{"formula": "α-cristobalite SiO2(101) with 4.9 single silanols per nm²", "case": "etch step (*NH)2(*O)SiF + HF(g) + H2O(g) → (*NH)(*O)SiF2···*NH2 + H2O(g) (HF adding across the Si-N back bond, with H2O as the proton's relay; NH in place of two of the site's O neighbours), 1.63 nm² cell", "xc": "transition-state theory on r²SCAN+rVV10", "remark": "this method missed its lab check on barriers", "log10 of the unimolecular rate constant in s⁻¹ at 25 °C, adsorbed state to transition state": -2.2, "log10 of the unimolecular rate constant in s⁻¹ at 250 °C, adsorbed state to transition state": 3.7, "log10 of the unimolecular rate constant in s⁻¹ at 600 °C, adsorbed state to transition state": 6.8}
{"formula": "bare Si(111)-(2×2) surface with adatoms", "case": "reaction SiH4(g) → SiH3* + H* (dissociative adsorption; SiH3 goes to the Si rest atom and H to the Si adatom) at an adatom and the nearest rest atom (bare Si and bare Si), 1.54 nm² cell", "xc": "transition-state theory on HSE06-D3(BJ)//r²SCAN+rVV10", "remark": "r2SCAN+rVV10 missed its lab check on barriers", "log10 of the rate coefficient in s⁻¹ for crossing the barrier out of the adsorbed state at 800 °C": 8.0, "log10 of the rate coefficient in s⁻¹ for crossing the barrier out of the adsorbed state at 1000 °C": 8.5}
{"formula": "clean 2×1 surface of pseudomorphic Si₀.₅Ge₀.₅(001) with the Si in-plane lattice parameter (in-plane strain −2.0%)", "case": "reaction GeH4(g) → GeH3* + H* (dissociative adsorption) at the two atoms of one dimer (bare Ge and bare Ge), 2.36 nm² cell", "xc": "transition-state theory on r²SCAN+rVV10", "remark": "this method missed its lab check on barriers; one random arrangement of the alloy", "log10 of the rate coefficient in s⁻¹ for crossing the barrier out of the adsorbed state at 800 °C": 9.3, "log10 of the rate coefficient in s⁻¹ for crossing the barrier out of the adsorbed state at 1000 °C": 9.7}